Computed values

monoclinic Ir7NiGe4 [C2/m] | optPBE-vdW | DOS near EF (about ±0.4 eV): 0.644 states/eV per atom
triclinic Cu4Ag2Al9 [P-1] | WC | DOS near EF (about ±0.4 eV): 0.314 states/eV per atom
orthorhombic SrLaAg2Si2 [Pmma], with the lattice vectors of SrLaZn2Si2 | r2SCAN+rVV10 | DOS near EF (about ±0.4 eV): 0.392 states/eV per atom
Ir4Pt6Ni2CuAu3 [P1], at 1.5 GPa | optB88-vdW | DOS near EF (about ±0.4 eV): 1.168 states/eV per atom
orthorhombic SnPbSi6C4Ge4 [Amm2] | PBEsol | DOS near EF (about ±0.4 eV): 0.252 states/eV per atom
monoclinic CuPd3Au2Sn8 [Pm] | r2SCAN | DOS near EF (about ±0.4 eV): 0.340 states/eV per atom
trigonal Al3B3Sb4As2 [P3m1], (0001) biaxial strain, ε = -0.8% | MN15-L | DOS near EF (about ±0.4 eV): 0.098 states/eV per atom
Zn3GaFeO6 [R3m], on the lattice of Zn3InFeO6 | LDA | DOS near EF (about ±0.4 eV): 0.250 states/eV per atom | degree of spin polarisation around EF: -69.35 % | highest spin magnetic moment among all atomic sites: 2.333 Bohr magnetons